Simulation summary

## (001) Ba10Cu5O17 surface (P-1, No. 2), BaO termination above O (out of BaO) and Cu
r2SCAN meta-GGA results
work function: 3.5 eV

## (110) ErZrSb surface (I4/mmm, No. 139), Zr termination above ErSb
r2SCAN meta-GGA results
work function: 3.4 eV

## (10-12) SrHgSn surface (P63mc, No. 186), Hg termination above Sn and 2 Sr
r2SCAN meta-GGA results
work function: 3.4 eV

## (001) Y4Mg2C surface (Cmmm, No. 65), YMg2 termination above Y3C
r2SCAN meta-GGA results
work function: 2.9 eV

## (101) UFeSi surface (Pnma, No. 62), U termination above USi
r2SCAN meta-GGA results
work function: 2.8 eV

## Y3Mg3PtZn2 (P-62m), (11-20) surface, ending in half a plane of Mg over 2 Mg
r2SCAN meta-GGA results
work function: 3.4 eV

## (011) Y4PdAu3 surface (Pmm2, No. 25), a half-occupied layer of Au termination above Au and Y
r2SCAN meta-GGA results
work function: 3.6 eV

## (101) La2ZnGa10 surface (I4/mmm, No. 139), Ga termination above Ga, Ga, Ga and La
r2SCAN meta-GGA results
work function: 4.2 eV

## (10-11) hexagonal Ni3Sn surface, 2 Ni termination above NiSn
r2SCAN meta-GGA results
work function: 4.4 eV

## HfRhCu2 (I4/mmm), (101) surface, ending in Cu over Rh
r2SCAN meta-GGA results
work function: 4.4 eV

## (112) LaIrGe surface (I41md, No. 109), Ge termination above La
r2SCAN meta-GGA results
work function: 3.7 eV

## TiB (Pnma), (001) surface, ending in Ti over B
r2SCAN meta-GGA results
work function: 3.7 eV

## (001) ScZr5N4 surface (C2/m, No. 12), Zr termination above Zr and N
r2SCAN meta-GGA results
work function: 3.6 eV

## (110) skutterudite LaPt4Ge12 surface, 2 Ge termination above Pt2Ge2
r2SCAN meta-GGA results
work function: 4.6 eV

## (001) LaCo2B2 surface (I4/mmm, No. 139), a half-occupied layer of La termination above B
r2SCAN meta-GGA results
work function: 1.9 eV

## Nb2Co7 (Fmmm), (001) surface, ending in 2 Co over Nb
r2SCAN meta-GGA results
work function: 4.7 eV

## (011) Cu2V6O15 surface (P-1, No. 2), 2 O termination above 2 Cu
r2SCAN meta-GGA results
work function: 5.5 eV

## Pd2Be (I4/mmm), (103) surface, ending in Pd over Be
r2SCAN meta-GGA results
work function: 4.9 eV

## (001) FeSb2O6 surface (P42/mnm, No. 136), SbO2 termination above SbO2
r2SCAN meta-GGA results
work function: 5.6 eV

## (100) Ho2CdGe2 surface (P4/mbm, No. 127), Cd termination above Ge
r2SCAN meta-GGA results
work function: 4.3 eV

## (110) Hf3NbO surface (Pm-3m, No. 221), a half-occupied layer of Hf termination above HfNbO
r2SCAN meta-GGA results
work function: 3.2 eV

## (111) LiRuIn2 surface (Fm-3m, No. 225), In termination above Ru
r2SCAN meta-GGA results
work function: 4.2 eV

## (0001) NiNb3Se6 surface (P6322, No. 182), 3 Se termination above 3 Nb
r2SCAN meta-GGA results
work function: 5.7 eV

## (010) Ca3Au2Bi2 surface (Cmmm, No. 65), a half-occupied layer of Bi termination above Ca
r2SCAN+rVV10 results
work function: 3.9 eV

## (10-11) Ti2GeN surface (P63/mmc, No. 194), Ti termination above N
r2SCAN meta-GGA results
work function: 3.6 eV

## Fe5CoAl6 (P2/m), (011) surface, ending in half a plane of Co over Al
r2SCAN meta-GGA results
work function: 4.4 eV

## WRu3 (Pmm2), (011) surface, ending in Ru over Ru and W
r2SCAN meta-GGA results
work function: 4.5 eV

## (110) AuCu3-type NpPd3 surface, a half-occupied layer of Pd termination above NpPd
r2SCAN meta-GGA results
work function: 3.7 eV

## (111) NaCl-type holmium monosulfide surface, Ho termination above S
r2SCAN meta-GGA results
work function: 3.9 eV

## (001) Mg7In surface (I4/mmm, No. 139), 2 Mg termination above MgIn
r2SCAN meta-GGA results
work function: 3.8 eV

## (100) CaPd4Ag surface (F-43m, No. 216), a half-occupied layer of Ag termination above 2 Pd
r2SCAN meta-GGA results
work function: 4.5 eV

## BaRuRhGe2 (I-4m2), (101) surface, ending in half a plane of Ba over Rh
r2SCAN meta-GGA results
work function: 2.5 eV